crystal	case	method	remark	¹⁷O C_Q [MHz]
low-density amorphous InGaZnO$_4$ (4.75 g/cm³)	O atom (bonded to 2 In and 1 Zn; 3.92 Å from the defect) at an O vacancy holding two H (charge +2; as one H on metal and a hydroxyl; the missing O was bonded to 2 In and 1 Ga; nearest metals Ga at 1.7 Å, In at 2.0 Å, In at 2.4 Å, Ga at 3.3 Å and Zn at 3.8 Å)	LAK on r2SCAN geometries	such values missed their lab check; a learned potential made the glass	4.15